Calculated properties

[r2SCAN+rVV10 shifted to the HSE06 gap] UScCsS₅ in Cmcm: theoretical onset above band gap = 0.14 eV, onset of direct absorption at 10 per μm = 2.72 eV, direct absorption at 589 nm = 0.00 per μm, efficiency of an ideal solar cell 0.5 μm thick by direct absorption = 11.9 %
[r2SCAN shifted to the HSE06 gap] PdCaO₃ in Pnma: theoretical onset above band gap = 0.28 eV, onset of direct absorption at 10 per μm = 2.07 eV, direct absorption at 589 nm = 12 per μm, efficiency of an ideal solar cell 0.5 μm thick by direct absorption = 22.2 %
[r2SCAN+rVV10 shifted to the HSE06 gap] Hg₂AgLiBr₆ in R3̄: theoretical onset above band gap = 0.37 eV, onset of direct absorption at 10 per μm = 3.37 eV, direct absorption at 589 nm = 0.00 per μm, efficiency of an ideal solar cell 0.5 μm thick by direct absorption = 7.2 %
[r2SCAN+rVV10 shifted to the HSE06 gap] UPbTl₂Se₄ in P2/m: theoretical onset above band gap = 0.58 eV, onset of direct absorption at 10 per μm = 2.53 eV, direct absorption at 589 nm = 2.3 per μm, efficiency of an ideal solar cell 0.5 μm thick by direct absorption = 15.3 %
[r2SCAN shifted to the HSE06 gap] AmBiBa₂O₆ in C2/m: theoretical onset above band gap = 0.13 eV, onset of direct absorption at 10 per μm = 1.71 eV, direct absorption at 589 nm = 49 per μm, efficiency of an ideal solar cell 0.5 μm thick by direct absorption = 26.9 %
[r2SCAN+rVV10 shifted to the HSE06 gap] Rb2CeBr4Cl2 in C2/m: theoretical onset above band gap = 0.23 eV, onset of direct absorption at 10 per μm = 2.90 eV, direct absorption at 589 nm = 0.00 per μm, efficiency of an ideal solar cell 0.5 μm thick by direct absorption = 6.2 %
[r2SCAN+rVV10 shifted to the HSE06 gap] Na2USb2S6 in C2/m: theoretical onset above band gap = 0.77 eV, onset of direct absorption at 10 per μm = 3.36 eV, direct absorption at 589 nm = 0.00 per μm, efficiency of an ideal solar cell 0.5 μm thick by direct absorption = 9.2 %
[r2SCAN+rVV10 shifted to the HSE06 gap] ZnNa₂Cs₂As₂ in R3̄m: theoretical onset above band gap = 0.70 eV, onset of direct absorption at 10 per μm = 2.44 eV, direct absorption at 589 nm = 3.2 per μm, efficiency of an ideal solar cell 0.5 μm thick by direct absorption = 16.3 %